DFT results

r2SCAN+rVV10 run on fully NH-covered TiN(111), with NH on the N sites that continue the bulk lattice, S atom (in F4S, which has no bond to the surface; bonded to 4 F) of reacted SF6 (split into F4S (with no bond to the surface) and 2 × F (on Ti)), surface coverage 1.08 nm⁻² (remark: an idealized termination; other products may be lower) finished: shortest S-F bond distance = 1.57 Å, longest S–F bond length = 1.78 Å, vertical position with respect to the top non-H surface atom prior to adsorption = 3.8 Å